When Al2SbBi (space group No. 122) is calculated with PBEsol, the elastic constant C33 is 71.74 GPa, the elastic constant C44 is 33.33 GPa, the Voigt-Reuss-Hill Poisson ratio ν_VRH is 0.273, the longitudinal acoustic velocity (polycrystalline average) is 3.981 km/s, the transverse wave speed cT in a polycrystalline solid is 2.223 km/s and the Debye temperature from elastic constants is 235.6 K.
When Sr2TaNO3 (space group No. 63) (-3.6% biaxial (010) strain at constant perpendicular cell length) is calculated with r2SCAN, the average distance from each atom to its closest neighbor is 2.082 angstrom, the shortest center-to-vertex distance in the Sr coordination polyhedron is 2.333 angstrom and the distance from Sr to its farthest first-shell neighbor is 2.767 angstrom.
When CuTiSn (space group No. 186) is calculated with r2SCAN, the lowest optical-branch frequency at the BZ center (negative for an imaginary mode) is 83.02 cm-1.
We ran LDA+U on LuHBr2 (space group No. 194) and found that its direction-averaged hole mass mh (harmonic mean) is 0.937 m0.
When HfPtGe (space group No. 186) is calculated with PET-MAD-S 1.6 (machine-learned potential), the lowest optical-branch frequency at the BZ center (negative for an imaginary mode) is 74.57 cm-1.
We ran HSE06 on HfSc3Ir2 (space group No. 42) and found that its density of states within about 0.2 eV of the Fermi energy is 0.822 states/eV per atom, its G_VRH is 22.82 GPa, its polycrystalline Young's modulus (Hill) is 64.48 GPa, its Voigt-Reuss-Hill Poisson ratio ν_VRH is 0.413, its longitudinal acoustic velocity (polycrystalline average) is 4.005 km/s and its transverse wave speed cT in a polycrystalline solid is 1.544 km/s.
We ran r2SCAN on Mg2Hg2SSe3 (space group No. 156) and found that its lowest optical-branch frequency at the BZ center (negative for an imaginary mode) is 18.06 cm-1.
When RbKInF5 (space group No. 47) is calculated with r2SCAN, the ΔHf is -2.9 eV per atom.
We ran HSE06+D3(BJ) on Mg2Al2Se5 (space group No. 164) and found that its theoretical bandgap energy is 2.2 eV.
When VGe2 (space group I4/mmm) (+1.8% shear strain between [001] and [110]) is calculated with HSE06 (remark: without LO-TO splitting), the highest Γ-point phonon frequency is 258 cm-1.
We ran TASK on ScGaAl2N4 (space group No. 111) and found that its direction-averaged hole mass mh (harmonic mean) is 2.266 m0.
We ran r2SCAN on LiAg3Ge2O6 (space group P21) (remark: doubtful: the cell and its end members may not have kept one structure) and found that its mixing energy relative to Ag2GeO3 and Li2GeO3 in the P212121 structure is 3.277 meV per atom.